rhombohedral La$_{4}$Mg$_{3}$In [R$\bar{3}$m]
functional: r²SCAN
average QTAIM charge of La: 0.81 e
average QTAIM charge of Mg: -0.50 e
average QTAIM charge of In: -1.73 e

In2AlCrSe6 [C2/c]
functional: r²SCAN
average QTAIM charge of In: 1.17 e
average QTAIM charge of Al: 2.23 e
average QTAIM charge of Cr: 1.28 e
average QTAIM charge of Se: -0.97 e

tetragonal YAg$_{5}$Cl$_{8}$ [I$\bar{4}$]
functional: r²SCAN
average QTAIM charge of Ag: 0.63 e
average QTAIM charge of Y: 2.20 e
average QTAIM charge of Cl: -0.67 e

tetragonal Mg$_{3}$CuAu$_{4}$ [P4/mmm]
functional: r²SCAN
average QTAIM charge of Mg: 1.63 e
average QTAIM charge of Cu: 0.29 e
average QTAIM charge of Au: -1.29 e

monoclinic Ba$_{4}$PdPtCl$_{2}$ [P2/m]
functional: r2SCAN+rVV10
average QTAIM charge of Ba: 1.26 e
average QTAIM charge of Pd: -1.53 e
average QTAIM charge of Pt: -1.70 e
average QTAIM charge of Cl: -0.90 e

orthorhombic BaSr$_{2}$Pd [Cmcm]
functional: r2SCAN+rVV10
average QTAIM charge of Ba: 0.71 e
average QTAIM charge of Sr: 0.75 e
average QTAIM charge of Pd: -2.22 e

orthorhombic La$_{6}$RuAu$_{5}$ [Immm]
functional: r²SCAN
average QTAIM charge of La: 1.41 e
average QTAIM charge of Ru: -1.67 e
average QTAIM charge of Au: -1.36 e

cubic La$_{4}$AuAl$_{12}$ [Im$\bar{3}$m]
functional: r²SCAN
average QTAIM charge of La: 1.08 e
average QTAIM charge of Au: -2.41 e
average QTAIM charge of Al: -0.16 e

monoclinic CsKHfSe$_{3}$ [C2/c]
functional: r2SCAN+rVV10
average QTAIM charge of Cs: 0.80 e
average QTAIM charge of K: 0.81 e
average QTAIM charge of Hf: 2.05 e
average QTAIM charge of Se: -1.22 e

orthorhombic Ni$_{2}$PtUO$_{8}$ [Cmmm]
functional: r2SCAN+U
average QTAIM charge of Ni: 1.45 e
average QTAIM charge of Pt: 1.87 e
average QTAIM charge of U: 3.03 e
average QTAIM charge of O: -0.98 e

HoBi2O4Br [P4/mmm]
functional: r²SCAN
average QTAIM charge of Ho: 2.25 e
average QTAIM charge of Bi: 1.87 e
average QTAIM charge of O: -1.32 e
average QTAIM charge of Br: -0.72 e

tetragonal MnFe$_{2}$PtN [P4/mmm]
functional: r²SCAN
average QTAIM charge of Mn: 1.07 e
average QTAIM charge of Fe: 0.89 e
average QTAIM charge of Pt: -1.28 e
average QTAIM charge of N: -1.56 e

hexagonal Sr$_{2}$ZnAs$_{2}$ [P$\bar{6}$m2]
functional: r2SCAN+rVV10
average QTAIM charge of Sr: 1.38 e
average QTAIM charge of Zn: 0.30 e
average QTAIM charge of As: -1.53 e

rhombohedral LiCa$_{2}$Rh$_{3}$ [R$\bar{3}$m]
functional: r²SCAN
average QTAIM charge of Li: 0.84 e
average QTAIM charge of Ca: 1.30 e
average QTAIM charge of Rh: -1.14 e

tetragonal Ca$_{2}$MgAg$_{3}$Zn$_{4}$ [P$\bar{4}$m2]
functional: r²SCAN
average QTAIM charge of Ca: 1.41 e
average QTAIM charge of Mg: 1.44 e
average QTAIM charge of Ag: -0.92 e
average QTAIM charge of Zn: -0.37 e

orthorhombic BaSr$_{5}$Zn$_{6}$ [Cmmm]
functional: r²SCAN
average QTAIM charge of Ba: 1.00 e
average QTAIM charge of Sr: 1.23 e
average QTAIM charge of Zn: -1.19 e